Compound	Symmetry	Theory	Calculated band-gap energy [eV]
Sr2MgGe2O7	#113	PBE0	6.24